DFT results

Task: estimate the DFT-r2SCAN result for Ca2Sb2O6(O2) [P-1].
Answer: hydrostatic bulk modulus 96.8 GPa

Task: estimate the DFT-r2SCAN result for V2Ru3Pd3 [Pmmm].
Answer: mean Bader basin volume (V) 9.4 Å³, mean Bader basin volume (Ru) 15.3 Å³ and mean Bader basin volume (Pd) 15.1 Å³

Task: estimate the DFT-r2SCAN result for VRh2Cu [P4/mmm].
Answer: colour CIELAB (L*) 87, colour CIELAB (a*) -1, colour CIELAB (b*) 1 and colour CIELAB (C*) 2

Task: estimate the r²SCAN+rVV10 result for Ce2CaCs2Se6 [No. 12].
Answer: electrons per atom (filled shells, Cs 5p) 6.0, band centre from the valence band top (filled shells, Cs 5p) -7.70 eV, electrons per atom (filled shells, Ce 5d) 2.1, electrons per atom (filled shells, Ce 4f) 1.0, band centre from the valence band top (filled shells, Ce 4f) -0.38 eV and electrons per atom (filled shells, Se 4p) 4.7

Q: What does DFT-r2SCAN give for Ni4SrBaSi2 [No. 187]?
A: The permittivity at 633 nm (ε1) is -1.5 and the permittivity at 633 nm (ε2) is 11.

Task: estimate the DFT-HSE06 result for LiCs2GeBr5 [No. 36].
Answer: theoretical least direct gap 3.65 eV and theoretical band gap with spin-orbit coupling 3.29 eV

Task: estimate the DFT-r2SCAN result for BiCuPd2 [No. 225].
Answer: states at the Fermi level 0.34 per eV per atom

Q: What does DFT-r2SCAN give for ScLaGe [No. 139]?
A: The formation energy is -0.83 eV per atom.